DFT results

Compound & Symmetry & System & Functional & Largest persistent d-electron local moment in the paramagnet [Bohr magnetons] & Highest instantaneous on-site magnetic moment of the d electrons [Bohr magnetons] \\
\hline
Ta$_2$NbCN$_2$ & P3m1, #156 & - & PBEsol+DMFT & 0.078 & 1.622 \\
Sr$_2$FeO$_3$ & Immm, #71 & (001) slab, 12.4 Å thick & PBEsol+DMFT & 3.804 & 3.852 \\